| crystal | system | theory | remark | thermochemical threshold energy at 0 K [eV] |
|---|---|---|---|---|
| electron-attachment-induced CO loss from gas-phase RhH(CO)3 giving RhH(CO)2⁻ | - | r2SCAN-D4//ωB97X-D3(BJ) | not checked against measurements | 0.22 |
| the gas-phase dissociative electron attachment e⁻ + IF7 → IF6 + F⁻ | - | r2SCAN-D4//ωB97X-D3(BJ) | not checked against measurements | -1.87 |
| loss of O⁻ from TaO2Br on gas-phase electron attachment to leave neutral TaOBr | - | B2GP-PLYP-D3(BJ)//ωB97X-D3(BJ) | not checked against measurements; a ground state's spin is unsure | 5.74 |
| gas-phase dissociative ionization e⁻ + Nb(O)Me → NbMe⁺ + O + 2 e⁻ | - | r2SCAN-D4//ωB97X-D3(BJ) | not checked against measurements | 14.41 |
| gas-phase electron-impact dissociative ionization Zn(CF3) + e⁻ → Zn⁺ + CF3 + 2e⁻ | - | PBE0-D3(BJ)//ωB97X-D3(BJ) | not checked against measurements | 9.98 |
| gas-phase electron-impact dissociative ionization ReI2 + e⁻ → I⁺ + ReI + 2e⁻ | - | r2SCAN-D4//ωB97X-D3(BJ) | not checked against measurements; includes a large, rough spin-orbit shift; a ground state's spin is unsure | 13.85 |
| gas-phase dissociative electron attachment e⁻ + Htfac → CH3C(O)CHC(CF2)OH⁻ + F | parent molecule: trifluoroacetylacetone (enol) | r2SCAN-D4//ωB97X-D3(BJ) | not checked against measurements | 2.84 |
| gas-phase dissociative ionization e⁻ + SiMe3(NMe2) → SiMe3⁺ + NMe2 + 2 e⁻ | - | ωB97M-V//ωB97X-D3(BJ) | not checked against measurements | 10.18 |
| gas-phase dissociative ionization e⁻ + SiEt(NMe2)2 → Si(NMe2)2 + C2H5⁺ + 2 e⁻ | - | ωB97M-V//ωB97X-D3(BJ) | not checked against measurements | 9.47 |
| gas-phase dissociative electron attachment e⁻ + RhCp(CO)2 → Rh(CO)2 + Cp⁻ | - | ωB97M-V//ωB97X-D3(BJ) | not checked against measurements | 1.95 |
| gas-phase ion-pair dissociation e⁻ + CdF2 → CdF⁺ + F⁻ + e⁻ | - | ωB97M-V//ωB97X-D3(BJ) | not checked against measurements | 10.05 |
| gas-phase electron-impact dissociative ionization PS + e⁻ → S⁺ + P + 2e⁻ | - | r2SCAN-D4//ωB97X-D3(BJ) | not checked against measurements | 14.92 |
| gas-phase dissociative electron attachment e⁻ + Ru(CO)3(CNMe) → Ru(CO)3⁻ + CNMe | CNMe: methyl isocyanide | ωB97M-V//ωB97X-D3(BJ) | not checked against measurements | 0.30 |
| gas-phase dissociative ionization e⁻ + GeCl3(dmae) → GeCl2(dmae) + Cl⁺ + 2 e⁻ | dmae: 2-dimethylaminoethoxo | r2SCAN-D4//ωB97X-D3(BJ) | not checked against measurements | 16.48 |
| loss of I⁻ from MoOClI on gas-phase electron attachment to leave neutral MoOCl | - | CCSD(T)//ωB97X-D3(BJ) | not checked against measurements; some of this molecule's thresholds have a large triples correction | 0.09 |
| formation of the AsH3⁺/SnH2⁻ ion pair in electron collisions with free SnH2(AsH3) molecules | - | PBE0-D3(BJ)//ωB97X-D3(BJ) | not checked against measurements | 9.05 |
| the gas-phase dissociative ionization e⁻ + CF3OCH3 → CF3O⁺ (much stretched) + CH3 + 2 e⁻ | parent molecule: methyl trifluoromethyl ether | B2GP-PLYP-D3(BJ)//ωB97X-D3(BJ) | this method's mean absolute error is over its lab check's limit; DFT may falsely share the charge between the ion's pieces | 16.80 |
| gas-phase dissociative electron attachment e⁻ + Nb(O)Me → NbMe + O⁻ | - | PBE0-D3(BJ)//ωB97X-D3(BJ) | not checked against measurements | 5.98 |
| gas-phase ion-pair formation e⁻ + SiMe3I → SiMe3⁺ + I⁻ + e⁻ | - | r2SCAN-D4//ωB97X-D3(BJ) | not checked against measurements | 6.71 |
| dissociative ionization of gas-phase SiOCl by electron impact to give SiCl⁺ + O + 2e⁻ | - | CCSD(T)//ωB97X-D3(BJ) | not checked against measurements | 12.86 |
| Ru(O)H⁻ + H dissociation channel of electron attachment to an isolated Ru(O)H2 molecule | - | PBE0-D3(BJ)//ωB97X-D3(BJ) | not checked against measurements; a ground state's spin is unsure | 1.39 |
| gas-phase ion-pair formation e⁻ + MoCl4(PMe3)2 → MoCl4(PMe3)⁻ + PMe3⁺ + e⁻ | - | ωB97M-V//ωB97X-D3(BJ) | not checked against measurements | 6.31 |
| gas-phase dissociative electron attachment e⁻ + GeCpMe3 → GeMe3⁻ + Cp | - | r2SCAN-D4//ωB97X-D3(BJ) | not checked against measurements | 1.44 |
| gas-phase DI process e⁻ + AuCl(PF3) → 2e⁻ + AuCl⁺ + PF3 | - | B2GP-PLYP-D3(BJ)//ωB97X-D3(BJ) | not checked against measurements | 12.85 |
| the gas-phase dissociative electron attachment e⁻ + MoSF2 → MoF2⁻ + S | - | PBE0-D3(BJ)//ωB97X-D3(BJ) | not checked against measurements; a ground state's spin is unsure | 3.19 |
| the gas-phase dissociative electron attachment e⁻ + Al(CH2Ph)Cl2 → Al(CH2Ph)Cl⁻ + Cl | - | B2GP-PLYP-D3(BJ)//ωB97X-D3(BJ) | not checked against measurements | 3.24 |
| dissociative attachment reaction e⁻ + [GaF3]2(g) → GaF3⁻(g) + GaF3(g) | - | B2GP-PLYP-D3(BJ)//ωB97X-D3(BJ) | not checked against measurements | 0.00 |
| gas-phase ion-pair formation e⁻ + TiMe3 → TiMe2⁺ + CH3⁻ + e⁻ | - | ωB97M-V//ωB97X-D3(BJ) | not checked against measurements | 9.33 |
| formation of the PH3⁺/Mo(CO)2⁻ ion pair in electron collisions with free Mo(CO)2(PH3) molecules | - | CCSD(T)//ωB97X-D3(BJ) | not checked against measurements; some of this molecule's thresholds have a large triples correction | 10.33 |
| gas-phase ion-pair formation e⁻ + ZrF4(SMe2) → ZrF4⁻ + Me2S⁺ + e⁻ | - | r2SCAN-D4//ωB97X-D3(BJ) | not checked against measurements | 8.54 |
| gas-phase electron-impact dissociative ionization MnOCl2 + e⁻ → Cl⁺ + MnOCl + 2e⁻ | - | PBE0-D3(BJ)//ωB97X-D3(BJ) | not checked against measurements | 15.80 |
| EI fragmentation TaF4(OH) + e⁻ → [OH]⁺ + TaF4 + 2e⁻ (gas phase) | - | r2SCAN-D4//ωB97X-D3(BJ) | not checked against measurements | 17.99 |